Q: What does LAK on r²SCAN geometries give for a Ga atom (bonded to 5 O; to 4 O without the defect; 3.25 Å from the defect) at an O vacancy holding one H (charge -1; as H on metal; the missing O was bonded to 2 In and 1 Zn; nearest metals Zn at 1.4 Å, Ga at 1.5 Å, In at 2.4 Å, Zn at 2.9 Å and Zn at 3.5 Å) in a-InGaZnO$_{4}$ model prepared by cooling at 3 K/ps (remark: such values missed their lab check; a learned potential made the glass; metals trap two of the electrons, and in HSE06 such forms are almost never as stable as charge +1)?
A: The C_Q(⁷¹Ga) is 12.5 MHz.